Simulation summary

| Crystal | Symmetry | Case | Method | Average DOS within approximately ±0.2 eV of the Fermi level [states/eV per atom] |
|---|---|---|---|---|
| Cu2GaSi | P4/mmm | on the lattice of Ni2GaSi | WC | 0.362 |
| Pb2CuO2F2 | I4/mmm | on the lattice of Ba2CuO2F2 | r²SCAN+rVV10 | 0.132 |